HSE predicts that Zn2SiS4 (I-42m) has a calculated lowest direct bandgap of 4.47 eV.